Simulation summary

When La2BrCl5 in Pm is calculated with DFT (PBEsol), the calculated density is 4.185 g/cc, the nearest-neighbor distance averaged over all atoms is 2.928 angstrom, the lattice parameter a is 7.407 angstrom, the b-axis lattice constant is 4.336 angstrom, the unit-cell edge length c is 7.536 angstrom and the lattice parameter β (conventional cell) is 118.7 degrees.